Simulation summary

* NaGaO2 (Pna21): r²SCAN+rVV10 density 4.00 g cm⁻³, E_hull (compound itself excluded from the hull) 10 meV/atom, cohesive energy per atom 4.56 eV/atom [measured: density 3.91 g/cm³ (β-NaFeO2 type)]
* FeIr2 (Immm): r2SCAN density 17.98 g cm⁻³, E_hull (compound itself excluded from the hull) 94 meV/atom, cohesive energy per atom 6.33 eV/atom, D(E_F) 0.95 per eV per atom
* CuMg4O5 (I4/mmm): r2SCAN polarization contrast in reflectance at 633 nm 12 points, mean interband contribution to Im ε between 800 and 2500 nm 1.0, mean absorption cross section per unit volume of a small sphere in water at wavelengths from 700 to 1350 nm 22.1 μm² per μm³, mean absorption cross section per unit volume of a small sphere in water at wavelengths from 400 to 700 nm 1.5 μm² per μm³
* BiCa2Pd2 (P4/mbm, No. 127): Meep, on r²SCAN 248 nm extinction ratio as a wire-grid polarizer 17.0 dB, wire grid polarizer transmission (248 nm) 41 %
* LuO2Sc (R-3m, No. 166): r2SCAN mean absorption cross section per unit volume of a small sphere in water at wavelengths from 400 to 700 nm 37.1 μm² per μm³
* 6H hexagonal perovskite Ba3Fe2O9W: r²SCAN+U compression modulus 136 GPa
* AlNO2Zn2 (Cmc21, No. 36): r2SCAN a-axis lattice thermal conductivity at room temperature (r2SCAN, phonon BTE) 23.56 W/(m·K), b-axis lattice thermal conductivity at room temperature from the Boltzmann transport equation with r2SCAN 26.67 W/(m·K), r2SCAN BTE lattice thermal conductivity along c at room temperature 26.28 W/(m·K), Λ_50 at room temperature (phonon BTE, r2SCAN) 235.2 nm, mean κ_lat at room temperature with no phonon–isotope scattering (r2SCAN phonon BTE) 26.82 W/(m·K), four-phonon (4ph) share of scattering among the phonons responsible for heat transport at room temperature from the Peierls–Boltzmann equation in r2SCAN 7.0 %
* Nb6O29Sr14(111) slab (P1, No. 1): r²SCAN+rVV10 specific surface energy 1.1 J m⁻²